Computed values

(101) surface of α-cristobalite SiO$_2$ with a single-silanol density of 4.9 nm⁻², Si atom (in Cl2HSi; bonded to H and 2 Cl, and to O of the surface) of the adsorbed product of the step O-H* + SiHCl3 → O-SiHCl2* + HCl, surface coverage 0.61 nm⁻² by PBEsol ΔSCF on r2SCAN+rVV10 geometries (remark: its lab check passed, but had no case like this; the product may have lower forms) -> Si 2p3/2 XPS binding energy referred to the vacuum level of the surface before adsorption and calibrated to a single measured peak 109.12 eV, Si 2p3/2 binding energy shift relative to the substrate peak 0.72 eV
(111)-oriented CoSi$_2$ with a bare surface ending in the atomic planes Si, Co, Si, surface Si atom (bonded to Co and Si, and to 2 O of the adsorbate; 0.4 Å above the adsorbate-free surface's top heavy atom) beside reacted O3 (split into 2 × O (on Si) and O (on Co and Si)), surface coverage 0.91 nm⁻² by PBEsol ΔSCF on r2SCAN+rVV10 geometries (remark: its lab check passed, but had no case like this; other products may be lower) -> Si 2p3/2 core-level binding energy relative to E$_F$ (calibrated against one experimental peak) 100.54 eV, Si 2p3/2 binding energy shift relative to the substrate peak 0.96 eV
Si(100)-(2×1):H with H–Si–Si–H dimers, surface Si atom (bonded to 3 Si, and to N of the adsorbate; 1.2 Å below the adsorbate-free surface's top heavy atom) beside reacted NF3 (split into FN (on Si) and 2 × F (on Si)), surface coverage 0.85 nm⁻² by PBEsol ΔSCF on r2SCAN+rVV10 geometries (remark: other products may be lower) -> Si 2p3/2 XPS binding energy referred to the vacuum level of the surface before adsorption and calibrated to a single measured peak 104.64 eV, Si 2p3/2 binding energy shift relative to the substrate peak 0.65 eV
bare NiSi(010), in the setting Pnma, whose b is the shortest axis, Si atom (in SiH2; bonded to 2 H, and to 2 Si and Ni of the surface) of reacted SiH3 (split into SiH2 (on Ni and Si) and H (on Si)), coverage 0.89 per nm² by RPBE ΔSCF on r2SCAN+rVV10 geometries (remark: its lab check passed, but had no case like this; the thin slab distorts; the surface is metastable, as it has a lower form; other products may be lower) -> Si 2p3/2 core-level binding energy relative to E$_F$ (calibrated against one experimental peak) 99.50 eV, Si 2p3/2 binding energy shift relative to the substrate peak -0.17 eV